When BaSrScTaO6 in #216 is calculated with DFT-PBEsol (remark: doubtful), the orientationally averaged effective hole mass (harmonic average) is 1.254 m0.

We ran DFT-r2SCAN on GeSn2Si3N8 in #6 (remark: doubtful) and found that its orientationally averaged effective hole mass (harmonic average) is 1.696 m0.

We ran DFT-r2SCAN on Cs3RbF4 in #221 and found that its orientationally averaged effective hole mass (harmonic average) is 1.883 m0, its G_Hill is 11.18 GPa, its isotropic Young's modulus in the Voigt–Reuss–Hill (VRH) scheme is 29.42 GPa, its highest Γ-point phonon frequency of the simulation cell is 152.5 cm-1, its formation energy referenced to the Fm-3m phases of RbF and CsF is 12.31 meV/atom and its VRH Poisson's ratio is 0.315.

We ran DFT (LDA) on Al8Te3Se3S2 in Pm and found that its orientationally averaged effective hole mass (harmonic average) is 0.331 m0.